DFT results

tetragonal Ni3Pd4TiGe4 in P-42m; PBEsol; E_form -0.41 eV per atom
tetragonal Pt3V2 in I4/mmm; TM (remark: doubtful: it includes the strain energy of another functional's geometry); E_form -0.54 eV per atom
Ti4AuZn in P4/mmm; TM (remark: doubtful: it includes the strain energy of another functional's geometry); E_form -0.25 eV per atom
SrAuP in I41md; WC (remark: doubtful: it includes the strain energy of another functional's geometry); E_form -0.91 eV per atom
BaCaC2O6 in P21/m; BEEF-vdW (remark: doubtful: it includes the strain energy of another functional's geometry); E_form -2.36 eV per atom
hexagonal BiMg5 in P-62m; PBEsol; E_form -0.04 eV per atom
monoclinic TaScS4 in P2/m; rev-vdW-DF2; E_form -1.47 eV per atom
B7N4P3 in Cm; rVV10; E_form -0.43 eV per atom